Computed values

With PBEsol, we obtain for Ag2GeO3 (P2_12_12_1) a shear modulus of elasticity of 18 GPa and a Young's modulus of 51 GPa.